amorphous Al19.4Zr17.2O63.4 / r2SCAN+rVV10 (remark: a learned potential made the glass) / density 4.556 g/cm³ / Young's modulus 160 GPa / mean coordination of the cations 5.65 / mean bond length 1.994 Å / formation energy -3.45 eV/atom
amorphous Si–Al–B–O–N (21.3 at.% Si, 14 at.% Al, 5.7 at.% B, 32.4 at.% O and 26.5 at.% N) / r2SCAN+rVV10 (remark: a learned potential made the glass) / density 2.758 g/cm³ / Young's modulus 144 GPa / mean coordination of the cations 3.91 / mean bond length 1.716 Å / formation energy -2.04 eV/atom
amorphous NiTaCoW (atomic ratio Ni:Ta:Co:W = 67:23:5:5) / r²SCAN (remark: a learned potential made the glass) / density 12.39 g/cm³ / mean coordination 12.2 / mean bond length 2.595 Å / formation energy -0.0913 eV/atom
amorphous Sn15.3Zn14.9Si8O61.7 / r2SCAN+rVV10 (remark: a learned potential made the glass) / density 5.339 g/cm³ / Young's modulus 105 GPa / mean coordination of the cations 4.86 / mean bond length 1.964 Å / formation energy -1.97 eV/atom
amorphous Zn33.9Hf10.7O55.4 / r2SCAN+rVV10 (remark: a learned potential made the glass) / density 6.675 g/cm³ / Young's modulus 96.4 GPa / mean coordination of the cations 4.64 / mean bond length 2.019 Å / formation energy -2.20 eV/atom
amorphous Si23.2B9.7P1.7O65.3 / r2SCAN+rVV10 (remark: a learned potential made the glass) / density 2.139 g/cm³ / Young's modulus 48.3 GPa / mean coordination of the cations 3.74 / mean bond length 1.558 Å / formation energy -2.81 eV/atom
amorphous AsSbTe (atomic ratio As:Sb:Te = 34:33:33) / r2SCAN+rVV10 (remark: a learned potential made the glass) / density 5.713 g/cm³ / Young's modulus 25.0 GPa / mean coordination 2.81 / mean bond length 2.746 Å / formation energy 0.0689 eV/atom
amorphous In67Zn15Sn9W9 oxide / r2SCAN+rVV10 (remark: a learned potential made the glass) / density 6.748 g/cm³ / Young's modulus 102 GPa / mean coordination of the cations 5.46 / mean bond length 2.106 Å / formation energy -1.81 eV/atom
amorphous SiTeS (atomic ratio Si:Te:S = 10:58:32) / r2SCAN+rVV10 (remark: a learned potential made the glass) / density 4.443 g/cm³ / Young's modulus 16.6 GPa / mean coordination 2.33 / mean bond length 2.521 Å / formation energy -0.101 eV/atom
amorphous Hf79La21 oxynitride with 7% N / r2SCAN+rVV10 (remark: a learned potential made the glass) / density 8.576 g/cm³ / Young's modulus 130 GPa / mean coordination of the cations 6.33 / mean bond length 2.197 Å / formation energy -3.60 eV/atom
amorphous As2Te3 / r2SCAN+rVV10 (remark: a learned potential made the glass) / density 5.371 g/cm³ / Young's modulus 19.1 GPa / formation energy 0.116 eV/atom
amorphous Zn37In10.4O52.6 / r2SCAN+rVV10 (remark: a learned potential made the glass) / density 5.852 g/cm³ / Young's modulus 90.3 GPa / mean coordination of the cations 4.39 / mean bond length 2.031 Å / formation energy -1.57 eV/atom
amorphous Zr64Y36 oxynitride with 50% N / r2SCAN+rVV10 (remark: a learned potential made the glass) / density 5.331 g/cm³ / Young's modulus 125 GPa / mean coordination of the cations 5.72 / mean bond length 2.216 Å / formation energy -2.67 eV/atom
amorphous GeSbSeS (atomic ratio Ge:Sb:Se:S = 37:7:13:43) / r2SCAN+rVV10 (remark: a learned potential made the glass) / density 3.798 g/cm³ / Young's modulus 23.7 GPa / mean coordination 2.80 / mean bond length 2.372 Å / formation energy -0.198 eV/atom
amorphous La39Hf37Al24 oxide / r2SCAN+rVV10 (remark: a learned potential made the glass) / density 6.826 g/cm³ / Young's modulus 111 GPa / mean coordination of the cations 6.14 / mean bond length 2.234 Å / formation energy -3.64 eV/atom
amorphous Fe79B14Co7 / r²SCAN (remark: a learned potential made the glass) / density 7.521 g/cm³ / mean coordination 12.3 / mean bond length 2.509 Å / formation energy 0.0537 eV/atom
amorphous Hf–Al–O–N (25.8 at.% Hf, 13.9 at.% Al, 36.2 at.% O and 24.1 at.% N) / r2SCAN+rVV10 (remark: a learned potential made the glass) / density 8.025 g/cm³ / Young's modulus 168 GPa / mean coordination of the cations 5.33 / mean bond length 2.044 Å / formation energy -2.72 eV/atom
amorphous Si22.5Sr16.3O61.2 / a learned potential / density 3.321 g/cm³ / number density 65.86 atoms/nm³ / mean coordination of the cations 5.207
amorphous Hf20.3Al6.2Zr6.2Si1.7O65.6 / r2SCAN+rVV10 (remark: a learned potential made the glass) / density 7.312 g/cm³ / Young's modulus 127 GPa / mean coordination of the cations 5.89 / mean bond length 2.046 Å / formation energy -3.58 eV/atom
amorphous Sb2Te3 / r2SCAN+rVV10 (remark: a learned potential made the glass) / density 5.857 g/cm³ / Young's modulus 19.2 GPa / mean bond length 2.905 Å / formation energy 0.00550 eV/atom
amorphous In50Sn27Ga14Al9 oxide / r2SCAN+rVV10 (remark: a learned potential made the glass) / density 6.250 g/cm³ / Young's modulus 111 GPa / mean coordination of the cations 5.36 / mean bond length 2.067 Å / formation energy -1.92 eV/atom
amorphous Al–Zr–O–N (24.3 at.% Al, 17.6 at.% Zr, 30.8 at.% O and 27.3 at.% N) / r2SCAN+rVV10 (remark: a learned potential made the glass) / density 4.338 g/cm³ / Young's modulus 165 GPa / mean coordination of the cations 4.93 / mean bond length 2.005 Å / formation energy -2.44 eV/atom
amorphous In14.8Al11.3Mg10.4Zn7O56.5 / r2SCAN+rVV10 (remark: a learned potential made the glass) / density 4.965 g/cm³ / Young's modulus 120 GPa / mean coordination of the cations 4.88 / mean bond length 2.017 Å / formation energy -2.37 eV/atom
amorphous W73N27 / r²SCAN (remark: a learned potential made the glass) / density 16.56 g/cm³ / mean coordination 10.3 / mean bond length 2.703 Å / formation energy 0.139 eV/atom